Computed values

Crystal & Symmetry & System & Theory & Remark & Result \\
\hline
Ge-Si bond breaking by F⁻(aq) in SiGe modeled as a Ge(SiH$_3$)(OH)$_2$-SiH$_3$ cluster & - & 1 further explicit water, etchant at 1 mol/L, associative path & PBE0-D3(BJ)/SMD//B3LYP-D4 & this method missed its lab check; with so few waters the separated reactants lie too high, so the etchant seems too reactive; ωB97M-V's barriers for Ge and SiGe are far above those from measured etch rates & ΔG‡(25 °C, largest rise from reactants or any earlier minimum) 92.3 kJ mol⁻¹; log10(k$_{Eyring}$/s⁻¹) per bond at 25 °C with 1 mol/L etchant -3.4 \\
amorphous SiO$_2$ with 4.1 OH/nm² & - & band of the scissor of CH2 bonded to C and N (mixed with the antisymmetric deformation of CH3 bonded to C; the lower in wavenumber of 2 such; one mode per cell) at the reacting site before the step O-H* + O-Hf(NEtMe)3* → (O)2Hf(NEtMe)2* + HNEtMe (earlier: Hf(NEtMe)4 binds at O-H and loses NEtMe as HNEtMe), 1.5 nm² cell & PBEsol & not checked against measurements; one small patch, and a learned potential made the glass; rough, from few k-points & per-cell infrared absorption intensity summed over x and y in the surface plane 4.1 km/mol \\
a-InGaZnO$_4$ cooled at a rate of 3 × 10¹² K/s & - & O atom (bonded to 1 Ga and 3 Zn; 3.51 Å from the defect) at an O vacancy (charge +2; the missing O was bonded to 1 In, 1 Ga and 1 Zn; nearest metals Zn at 2.2 Å, Ga at 2.5 Å, In at 2.7 Å, Ga at 3.2 Å and In at 3.4 Å) & r²SCAN & such values missed their lab check; a learned potential made the glass & ¹⁷O quadrupole coupling constant (C_Q) 1.52 MHz; asymmetry η$_Q$ of the quadrupole coupling tensor 0.65 \\
gas-phase dissociative electron attachment e⁻ + PhCN → Ph + CN⁻ & - & parent molecule: benzonitrile & B2GP-PLYP-D3(BJ)//ωB97X-D3(BJ) & not checked against measurements & minimum energy thermochemically required for the reaction at 0 K 1.97 eV \\
Be and Zr co-doped wurtzite AlN (8.33% and 8.33% of cation sites, respectively) & - & stress-free, one quasi-random Al40Be4Zr4N48 cell & HSE06 & the same calculation in r2SCAN+rVV10 missed its lab check & high-frequency dielectric constant perpendicular to the c axis 4.49; extraordinary component of the high-frequency dielectric tensor, E ∥ c 4.73 \\
H loss from cyclo[C(CHCH)CHCHCHCHCH]* to the surface, giving cyclo[C(CCH)CHCHCHCHCH]* + H*, on Mo(110) & - & - & r²SCAN+rVV10//rev-vdW-DF2 & the same calculation in rev-vdW-DF2 missed its lab check & forward barrier E$_a$,fwd, referenced to the adsorbed reactant 0.46 eV \\
Hf$_{0.5}$Zr$_{0.5}$O$_2$ (Pca2₁) doped with Ce at 6.25% of the cation sublattice & - & clamped to the polar phase's (111) plane at +3% biaxial strain, in its own lowest orientation, one quasi-random Hf15Zr15Ce2O64 cell & LDA & not checked against measurements & ΔE relative to the polar Pca2_1 film 0.0 meV per formula unit \\
NH3 adsorbed on hydroxylated α-Al2O3(0001), with 15.3 bridging OH per nm² & - & coverage 0.73 per nm², intact & RPBE-D3//r²SCAN+rVV10 & not checked against measurements & adsorption energy E$_{ads}$ (negative = exothermic) -0.52 eV \\
1L-MoS$_2$ on polar 1L-CuBiP$_2$S$_6$ & - & 2×2 on 1×1 cells, the polar layer strained to fit, the polar layer's dipole away from MoS2, which lies on its side without the Cu & r²SCAN+rVV10 & not checked against measurements & valence band maximum relative to the vacuum above (at Γ in the supercell's folded zone) -6.065 eV; fraction of the VBM state localized on layer 1 from the bottom 7 %; fraction of the VBM state localized on layer 2 from the bottom 93 %; conduction band minimum relative to the vacuum above (at K in the supercell's folded zone) -4.383 eV; share of the CBM partial charge density in layer 1 from the bottom 0.00 %; share of the CBM partial charge density in layer 2 from the bottom 100 % \\
gas-phase reaction Si2H6 → SiH4 + SiH2 & - & - & ωB97M(2)//PBE0-D3(BJ) & the same calculation in ωB97M-V missed its lab check & reaction enthalpy at 298 K 221.3 kJ mol⁻¹ \\
amorphous HfO$_2$ with 6.7 OH/nm² & - & reaction MoF6 → MoF5* + F* (with one of the surface's O pulled off it and onto the Mo in the product's settled form), 1.19 nm² cell, gas at 10 Pa & transition-state theory on optB88-vdW//r²SCAN+rVV10 & r2SCAN+rVV10 missed its lab check on sticking probabilities; a higher saddle may lie on the way; one patch of a glass that a learned potential made; other bonds change too & log10 of the reverse rate constant in s⁻¹ at 250 °C -0.2; base-10 logarithm of the reactive sticking coefficient, 250 °C 0.0 \\
gaseous [Sn(NH2)2]2 & - & - & PBE0-D3(BJ) & - & shortest Sn–N bond distance between the central atom and a ligand 2.069 Å; longest center-to-ligand Sn-N distance 2.251 Å; IAO charge on the central Sn 0.71 e; QTAIM charge on the central Sn 1.15 e; distance between the two central atoms 3.486 Å \\
gaseous Ag(CO) & - & name: carbonylsilver & ωB97M-V without VV10//ωB97X-D3(BJ) & not checked against measurements & static electronic polarizability (α$_{xx}$ + α$_{yy}$ + α$_{zz}$)/3 11.9 Å^3 \\
HF-assisted hydrolysis of the Si–Cl bond in Si(OH)$_3$-Cl in aqueous solution & - & 3 further explicit waters, etchant at 1 mol/L, direct path with no adduct & PBE0-D3(BJ)/SMD//B3LYP-D4 & this method missed its lab check & ΔG‡(25 °C, largest rise from reactants or any earlier minimum) 53.9 kJ mol⁻¹; log10(k$_{Eyring}$/s⁻¹) per bond at 25 °C with 1 mol/L etchant 3.4 \\
electron-induced dipolar dissociation of gaseous ReF$_4$ into F⁻ and ReF$_3$⁺ & - & - & PBE0-D3(BJ)//ωB97X-D3(BJ) & not checked against measurements & minimum energy thermochemically required for the reaction at 0 K 10.26 eV \\
pair of neutral N and La atoms in vacuum & - & lowest electronic state found, relative to the separate atoms & scalar-relativistic CCSD(T) & not checked against measurements & potential energy of interaction with the atoms 1.1 Å apart 32.49 eV; potential energy of interaction with the atoms 1.2 Å apart 15.99 eV; potential energy of interaction with the atoms 1.3 Å apart 6.178 eV; potential energy of interaction with the atoms 1.4 Å apart 0.463 eV; potential energy of interaction with the atoms 1.5 Å apart -2.769 eV \\
Y5Ge3C & P63/mcm & r2SCAN structure & HSE06 + Boltzmann transport with a constant mean free path & the same calculation in r2SCAN missed its lab check; so anisotropic that a polycrystal's value can lie far from the mean & ordinary R$_H$ (B ∥ a, B → 0, 295 K) 9.95 ×10⁻¹⁰ m³/C; low-field ordinary Hall coeff. (295 K, B ∥ c, n-type negative) -25.5 ×10⁻¹⁰ m³/C; directional mean of the ordinary Hall coefficient for ω$_{cτ}$ ≪ 1 at 295 K (R$_H$ < 0 for electrons) -1.88 ×10⁻¹⁰ m³/C \\
gas-phase DEA reaction CoOI$_2$ + e⁻ → CoOI + I⁻ & - & - & B2GP-PLYP-D3(BJ)//ωB97X-D3(BJ) & not checked against measurements; a ground state's spin is unsure & minimum energy thermochemically required for the reaction at 0 K -2.23 eV \\
amorphous Ga-Zn-O with Ga:Zn = 1:5 & - & O atom (bonded to 2 Ga and 1 Zn; 3.24 Å from the defect) at interstitial H (charge +1; as a hydroxyl; nearest metals Ga at 2.3 Å, Zn at 2.6 Å, Ga at 2.7 Å, Zn at 2.9 Å and Zn at 3.1 Å) & r²SCAN & not checked against measurements; a learned potential made the glass; without the cell's charged background, about 0.2 eV higher per unit of positive charge; with the core hole its sign may differ & initial-state oxygen 1s core-electron binding energy minus its mean value in the film without defects 0.22 eV; initial-state chemical shift of the O 1s XPS binding energy from the same atom's defect-free value 0.02 eV \\
amorphous InGaZnO_x (In/Ga/Zn molar ratio 1/3/6) & - & O atom (neighbours Zn at 1.86 Å (which has 3 O), Zn at 2.00 Å (4 O), Zn at 2.03 Å (4 O), In at 2.17 Å (5 O); 2.91 Å from the defect) at an O vacancy holding one H (charge +1; as H on metal; the missing O was bonded to 1 In and 2 Zn; nearest metals Zn at 1.9 Å, In at 2.1 Å, Zn at 2.4 Å, Zn at 3.0 Å and Zn at 3.0 Å) & r²SCAN & not checked against measurements; a learned potential made the glass; without the cell's charged background, about 0.2 eV higher per unit of positive charge; with the core hole its sign may differ & initial-state oxygen 1s core-electron binding energy minus its mean value in the film without defects 0.77 eV; initial-state chemical shift of the O 1s XPS binding energy from the same atom's defect-free value 0.47 eV \\
cubic diamond (carbon) & - & substitutional Sc (Sc$_\text{C}$), charge +1 & PBEsol (partly with r²SCAN force constants) + T-matrix & not checked against measurements; rough, as its electronic state depends on the k-points; rough, as it relaxed to another structure than r2SCAN's; that move may be an artifact of one k-point; rough, as its distortion may be an artifact of one k-point & resonant frequency of phonon–defect scattering 5.4 THz \\
gaseous IrO(OH)2 & - & name: dihydroxooxoiridium & ωB97M-V//ωB97X-D3(BJ) & - & E(cation, optimized) − E(cation, neutral geometry) -0.34 eV \\
clean (110) facet of W & - & reaction Hf(NO3)4 → HfN4O12* (with its ring open) at a full inhibitor layer of (dimethylamino)trimethylsilane (bound by SiMe3(NMe2) → SiC5H14N* + ½ H2; 2.0 per nm²), less one molecule per cell,, 1.48 nm² cell, gas at 10 Pa & transition-state theory on rev-vdW-DF2//r²SCAN+rVV10 & not checked against measurements; an upper limit; other bonds change too; with estimated vibrations & log10(net TOF / s⁻¹) at 150 °C, without competing reactions 4.1; log10(net TOF / s⁻¹) at 250 °C, without competing reactions 4.0; log10(net TOF / s⁻¹) at 350 °C, without competing reactions 4.0 \\
transition state of the gas-phase reaction Al(CH3CH(CH3)O)(CH3)2 + SiH3OH → Al(CH3CH(CH3)O)(OSiH3)(CH3) + CH4 & - & singlet path; second reactant: a molecular model of a lone silanol, in its smallest model; surface modeled: silica & ωB97X-D3(BJ) & - & r_Al–C (breaking bond) 2.10 Å; Mayer bond index of the breaking Al···C bond 0.74; r_H–O (breaking bond) 1.15 Å; Mayer bond index of the breaking H···O bond 0.50; length of the forming Al–O bond 1.89 Å; Mayer bond order of the incipient Al···O bond 0.57 \\
V_O defect in the interface region of HfO$_2$ on Si(001) & - & 6.6 Å into the amorphous HfO2 from interface 2, the lower (001) face of Si against HfO2, at a site bonded to 3 Hf, Fermi level at the VBM of Si, against O2 molecules & r²SCAN & one site in one model; not checked against measurements & E$_{form}$(q = +1) 5.58 eV; E$_{form}$(q = 0) 6.52 eV \\
decomposition of adsorbed CH$_2$NH$_2$ to adsorbed CH$_2$NH and adsorbed H on the silicon-terminated (10$\bar{1}$1) face of hexagonal MoSi$_2$ & - & - & rev-vdW-DF2 & this method missed its lab check; the surface itself rearranges & forward barrier E$_a$,fwd, referenced to the adsorbed reactant 0.90 eV \\
post-reaction complex of the gas-phase protolysis GaF$_3$ + HCl → GaClF$_2$ + HF & - & singlet & ωB97X-D3(BJ) & - & H–F distance (bond formed in the reaction) 0.95 Å; Mayer bond order (MBO) of the H–F bond created during the reaction 0.88 \\
O-deficient monoclinic HfO$_2$ (P21/c) with 1.56% of O sites vacant and uncompensated & - & stress-free, Hf32O63 cell & HSE06 on r²SCAN+rVV10 geometries & not checked against measurements & HOMO energy relative to the polar Pca2_1 phase, anion-aligned -0.06 eV; conduction-band-minimum shift from the polar Pca21 phase's value, anion-aligned -0.15 eV \\
Hg$_3$Zr & #221 & r2SCAN structure & LAK + Boltzmann transport with a constant mean free path & not checked against measurements; the lattice has imaginary phonons at 295 K in one or more functionals & orbital contribution to the transverse MR ratio (3-axis avg., B·λ = 100 T·nm) 2.2 %; orbital contribution to the transverse MR ratio (3-axis avg., B·λ = 1000 T·nm) 41 %; orbital LMR at B × MFP = 100 T nm (mean of three axes) 0.53 %; orbital LMR at B × MFP = 1000 T nm (mean of three axes) 9.8 % \\
the Σ7 (321)[-111] symmetric tilt grain boundary in CsCl-type IrAl & - & - & r²SCAN + Landauer transport & this method missed its lab check on pure metals' clean boundaries; may not be converged & Sharvin-corrected specific resistance 6.29 fΩ m²; average electron reflection coefficient 66.2 %; ballistic Landauer conductance per unit area 0.1052 ×10¹⁵ S/m² \\
a shorted capacitor of wurtzite AlN (0001) between MoSi2(110) electrodes & - & 8 cation planes thick, tetragonal MoSi2 strained to fit the film, abrupt single-domain model, polarized from bottom to top, with one N moved from the film's outermost layer into the electrode at the bottom interface, one per 75 Å², neutral cell, planes counted from the interface that the polarization points away from & r²SCAN+rVV10 & not checked against measurements; an electrode reconstructed & mean cation Bader charge q$_{Bader}$ in cation plane 1 2.35 e; mean cation Bader charge q$_{Bader}$ in cation plane 2 2.40 e; mean cation Bader charge q$_{Bader}$ in cation plane 3 2.40 e; mean cation Bader charge q$_{Bader}$ in cation plane 4 2.40 e; mean cation Bader charge q$_{Bader}$ in cation plane 5 2.40 e; mean cation Bader charge q$_{Bader}$ in cation plane 6 2.40 e \\
amorphous InGaZnO_x (In/Ga/Zn molar ratio 2/1/2) & - & H atom (neighbours In at 1.90 Å (which has 6 O), In at 2.01 Å (5 O); nearest O at 2.45 and 2.62 Å) at interstitial H (charge -1; as H on metal; nearest metals In at 1.9 Å, In at 2.0 Å, Zn at 3.1 Å, Zn at 3.2 Å and In at 3.3 Å) & r²SCAN & such values missed their lab check, which had only other elements; a learned potential made the glass; the structure isn't a minimum in HSE06; usually not the lowest form at this charge & nuclear quadrupole coupling constant C_Q of ²H 0.036 MHz; asymmetry η$_Q$ of the quadrupole coupling tensor 0.70 \\